DFT results

Formula; Space group; Case; Method; Remark; Result
rock-salt LiCl; -; -; LDA; doubtful; electron band mass 0.42 mₑ
CuAu-ordered GaAlN₂; -; +0.5% (001) biaxial strain; PBEsol; -; Debye temperature from elastic constants 722.0 K
alpha-GeTe; R3m, rhombohedral; -; r2SCAN; -; electron band mass 0.19 mₑ
Al2 P1 Sb1; P-4m2, tetragonal; under uniaxial strain of +1.2% in the [110] direction; GW (G0W0 from PBE); -; calculated electronic band gap 1.18 eV
Br1 F3 K4; Pm-3m, cubic; -; PET-OMAD-S (machine-learned potential); -; atomic volume 24.5 Å³ per atom
TaTi2C3; P-3m1; -; PBE; -; density of states within about 0.2 eV of the Fermi energy 0.252 states/eV per atom
Heusler ZrNi₂In; Fm-3m, cubic; -; PET-OMAD-S (machine-learned potential); -; atomic volume 15.1 Å³ per atom
H1 I3 Li4; Pm-3m, cubic; -; PBEsol; -; "S-wave velocity of the polycrystalline material 2.077 km s⁻¹; Debye temperature from elastic constants 239.8 K"